Computed values

1. Zn(0001) on TiAl-ended Ti3AlC(001) (antiperovskite structure): r²SCAN+rVV10 equilibrium interface separation d_eq 2.03 Å
2. 1L WS2/a-SiO2 interface: r2SCAN (remark: a learned potential made the glass; this method failed its lab check) mass density of the insulator 2.308 g cm⁻³, high-frequency dielectric constant of the insulator 2.179